Computed values

## hexagonal zinc monoselenide in P6₃/mmc, No. 194
PET-OMat-S (machine-learned potential) results
elastic constant C11: 105.9 GPa
elastic constant C12: 74.29 GPa
elastic constant C13: 51.02 GPa
elastic constant C33: 127.8 GPa
elastic constant C44: -5.17 GPa

## tetragonal Ba₂GaO₃Br in P4/nmm, No. 129
r2SCAN meta-GGA results
remark: doubtful: the cell is unstable against strain in DFT
elastic constant C11: 111.3 GPa
elastic constant C12: 67.60 GPa
elastic constant C13: 15.61 GPa
elastic constant C33: -3.90 GPa
elastic constant C44: 27.26 GPa